## Hf4MgS8 in No. 12
DFT (r2SCAN) results
reflectance (450 nm): 34 %
reflectance (550 nm): 20 %
reflectance (633 nm): 15 %
reflectance (650 nm): 14 %